First-principles data

r²SCAN predicts that La3RhGa3Sn2 (space group P-62m) has an interband part of Im ε(ω) at a photon energy of 0.5 eV of 20, an interband part of Im ε(ω) at a photon energy of 0.75 eV of 24, an interband part of Im ε(ω) at a photon energy of 1 eV of 26, an interband part of Im ε(ω) at a photon energy of 1.25 eV of 25, an interband part of Im ε(ω) at a photon energy of 1.5 eV of 27 and an interband part of Im ε(ω) at a photon energy of 2 eV of 23.
r²SCAN gives InMgBa$_3$ (space group Cmcm) an interband part of Im ε(ω) at a photon energy of 3 eV of 4.9 and an interband part of Im ε(ω) at a photon energy of 5 eV of 2.2.
r²SCAN predicts that Zn$_4$ScGd (space group P6/mmm) has an interband part of Im ε(ω) at a photon energy of 3 eV of 7.4 and an interband part of Im ε(ω) at a photon energy of 5 eV of 9.9.
r²SCAN gives Al$_5$CuNiBa (space group Imm2) an interband part of Im ε(ω) at a photon energy of 0.5 eV of 39, an interband part of Im ε(ω) at a photon energy of 0.75 eV of 28, an interband part of Im ε(ω) at a photon energy of 1 eV of 24, an interband part of Im ε(ω) at a photon energy of 1.25 eV of 22, an interband part of Im ε(ω) at a photon energy of 1.5 eV of 20 and an interband part of Im ε(ω) at a photon energy of 2 eV of 24.
r²SCAN gives Ga$_6$PdGe$_2$ (space group P-62m) an interband part of Im ε(ω) at a photon energy of 0.5 eV of 145, an interband part of Im ε(ω) at a photon energy of 0.75 eV of 89, an interband part of Im ε(ω) at a photon energy of 1 eV of 87, an interband part of Im ε(ω) at a photon energy of 1.25 eV of 88, an interband part of Im ε(ω) at a photon energy of 1.5 eV of 59 and an interband part of Im ε(ω) at a photon energy of 2 eV of 35.
r²SCAN gives Y3RhGa5 (space group P-62m) an interband part of Im ε(ω) at a photon energy of 0.5 eV of 45, an interband part of Im ε(ω) at a photon energy of 0.75 eV of 27, an interband part of Im ε(ω) at a photon energy of 1 eV of 30, an interband part of Im ε(ω) at a photon energy of 1.25 eV of 20, an interband part of Im ε(ω) at a photon energy of 1.5 eV of 17 and an interband part of Im ε(ω) at a photon energy of 2 eV of 23.
r²SCAN gives SnCu$_3$SeS$_3$ (space group Cm) an interband part of Im ε(ω) at a photon energy of 3 eV of 4.0 and an interband part of Im ε(ω) at a photon energy of 5 eV of 7.8.
r²SCAN predicts that Ta$_2$Ge (space group Pnma) has an interband part of Im ε(ω) at a photon energy of 3 eV of 16 and an interband part of Im ε(ω) at a photon energy of 5 eV of 13.